Simulation summary

| crystal | symmetry | method | volume [Å³/atom] |
|---|---|---|---|
| Pt2 Se3 Tl1 | #164 | r2SCAN+rVV10 | 23.0 |
| Br4 Rb2 Sr1 | #55 | r2SCAN meta-GGA | 39.8 |
| Rh48 Si1 W23 | #6 | r2SCAN meta-GGA | 14.2 |
| NaGaTiO4 | Pmmn | r2SCAN+U | 12.2 |